Simulation summary

We ran r2SCAN on Ag2TlSiTe4 [I-42m] and found that its formation energy is -0.15 eV atom⁻¹. We ran r2SCAN on Sr3Ir2O9 [Cm] and found that its formation energy is -1.89 eV atom⁻¹.